compound	space group	functional	volume [Å³/atom]
K7Si3C32F21	P1	r2SCAN+rVV10	13.2